First-principles data

Q: What does rev-vdW-DF2 give for Ti(NMe2)4 adsorbed on bare Ni(111) (molecular adsorption, coverage 1.20 nm⁻²)?
A: The d_min(Ti_ads-Ni_surf) is 2.65 Å.